Calculated properties

LaY₂Lu₃N₆ (C2/m) / r2SCAN / crystal density 8.742 g/cm³ / mean nearest-neighbor separation 2.377 Å / lattice parameter a 6.005 Å / b-axis lattice constant 10.39 Å / lattice parameter c 5.975 Å / β angle of the conventional unit cell 109.4 °
Ca2Y4HfTiP8 (C2/m) / r2SCAN / crystal density 4.411 g/cm³ / mean nearest-neighbor separation 2.710 Å / lattice parameter a 13.49 Å / b-axis lattice constant 7.839 Å / lattice parameter c 7.895 Å / β angle of the conventional unit cell 124.9 °
Ti₂MnRh₂AuAlGa (I2₁2₁2₁) / r2SCAN / crystal density 9.524 g/cm³ / mean nearest-neighbor separation 2.595 Å / lattice parameter a 5.992 Å / b-axis lattice constant 5.994 Å / lattice parameter c 12.62 Å / average distance d_avg from Ga to the 13 nearest atoms 2.778 Å
Sr₂AsPF₂ (Pm) / r2SCAN / crystal density 4.424 g/cm³ / mean nearest-neighbor separation 2.445 Å / average distance d_avg from As to the 2 nearest atoms 2.367 Å / average distance d_avg from P to the 2 nearest atoms 2.367 Å